Formula	Symmetry	Case	Functional	Remark	Result	experimental value
ScTiSi	-	film with its surfaces parallel to the (001) planes, ≈7-Å-thick layer with the outermost Sc substituted by Zr, indices in the ordered crystal's lattice basis	HSE06	doubtful	density of states within about 0.2 eV of the Fermi level 0.409 states/eV per atom	-
BiSb3Te6	Imm2	-	r2SCAN	-	density of states within about 0.2 eV of the Fermi level 0.636 states/eV per atom	-
CaMn$_{2}$NP	Cmcm	-	r2SCAN	-	density of states within about 0.2 eV of the Fermi level 0.554 states/eV per atom; spin polarisation near the Fermi level 30.72 %; largest spin moment on one atom 2.477 μB	-
CoTe$_{2}$	C2/m	(100) surface plane, 9.6 Å thick	LDA	-	density of states within about 0.2 eV of the Fermi level 0.645 states/eV per atom	-
IrCo	P$\bar{6}$m2	(11$\bar{2}$0) surface plane, 4.0 Å thick	r2SCAN	-	density of states within about 0.2 eV of the Fermi level 0.998 states/eV per atom; spin polarisation near the Fermi level -41.56 %	-
C14 Laves phase KAg$_{2}$	-	(10$\bar{1}$0) surface plane, 14.9 Å thick	HSE06	-	density of states within about 0.2 eV of the Fermi level 0.270 states/eV per atom	-
BaFeP	P4/nmm	(101) surface, 10.6 Å film	PBEsol	-	density of states within about 0.2 eV of the Fermi level 0.932 states/eV per atom; spin polarisation near the Fermi level -21.29 %; largest spin moment on one atom 0.927 μB	-
YNiP$_{2}$	I$\bar{4}$m2	(100) surface plane, 9.4 Å thick	r2SCAN	-	density of states within about 0.2 eV of the Fermi level 0.454 states/eV per atom	-
BaAg	-	film with its surfaces parallel to the (010) planes, t ≈ 10 Å, outermost Ag atoms replaced with Cd	PBEsol	-	density of states within about 0.2 eV of the Fermi level 0.985 states/eV per atom	-
Ru2Co5	-	(0001) film, about 14 Å thick ({111} on the underlying cubic axes), with Fe for the outermost Ru	r2SCAN	-	density of states within about 0.2 eV of the Fermi level 1.059 states/eV per atom; spin polarisation near the Fermi level -74.97 %; largest spin moment on one atom 2.974 μB	-
TiIrO$_{4}$	-	film with its surfaces parallel to the (110) planes, t$_{film}$ ≈ 9 Å, surface ∥ parent {100}_tet, Se replacing the outermost O	r2SCAN	-	density of states within about 0.2 eV of the Fermi level 0.441 states/eV per atom	-
Zr2Ti3Ni2	C2/m	(010) surface, 9.7 Å film	r2SCAN	-	density of states within about 0.2 eV of the Fermi level 1.180 states/eV per atom	-
Nb$_{4}$ZnSi	P4/mcc	(101) surface plane, 3.9 Å thick	r2SCAN+SOC	-	density of states within about 0.2 eV of the Fermi level 0.677 states/eV per atom	-
Co4Pd	R-3m	-	optPBE-vdW	-	density of states within about 0.2 eV of the Fermi level 0.980 states/eV per atom; spin polarisation near the Fermi level -66.89 %; largest spin moment on one atom 1.704 μB	-
ordered Ge$_{0.5}$Si$_{2.5}$C	P3m1	(11$\bar{2}$0) surface plane, 8.4 Å thick	PBEsol	-	density of states within about 0.2 eV of the Fermi level 0.177 states/eV per atom	-
Ta2Mo5	R-3m	(0001) surface, 12.8 Å film	PBEsol	-	density of states within about 0.2 eV of the Fermi level 0.625 states/eV per atom	-
Ir$_{4}$PtAl$_{5}$	P4/mmm	(110) surface plane, 8.3 Å thick	PBEsol	-	density of states within about 0.2 eV of the Fermi level 0.499 states/eV per atom	-
B31 RhGe	-	(001) surface plane, 9.7 Å thick	PBEsol	-	density of states within about 0.2 eV of the Fermi level 0.531 states/eV per atom	-
hcp Er	-	-	PBEsol+SOC	-	density of states within about 0.2 eV of the Fermi level 7.417 states/eV per atom; largest spin moment on one atom 2.249 μB; largest orbital moment on one atom, in size 3.224 μB	ordered moment 9 μB (hcp, for Er, neutron diffraction)
Ca$_{5}$Zn$_{4}$Ga	P4/mmm	(101) surface plane, 10.6 Å thick	HSE06	-	density of states within about 0.2 eV of the Fermi level 0.410 states/eV per atom	-
Ba2CuZn	Amm2	(010) surface, 14.0 Å film	LDA	-	density of states within about 0.2 eV of the Fermi level 0.664 states/eV per atom	-
Ti$_{5}$Pt$_{4}$Pd	P4/mmm	-	PBEsol	-	density of states within about 0.2 eV of the Fermi level 1.036 states/eV per atom; shear modulus (Hill average) 87.50 GPa; Young's modulus (Hill average) 230.4 GPa; elastic constant C11 338.5 GPa; elastic constant C12 118.5 GPa; elastic constant C13 157.0 GPa	-
Fe$_{5}$Ir	P4/mmm	-	optB88-vdW	-	density of states within about 0.2 eV of the Fermi level 0.953 states/eV per atom; spin polarisation near the Fermi level 12.69 %; largest spin moment on one atom 2.696 μB	-
Rh$_{3}$Sn$_{4}$	C2/m	(100) surface plane, 12.5 Å thick	PBEsol	-	density of states within about 0.2 eV of the Fermi level 0.482 states/eV per atom	-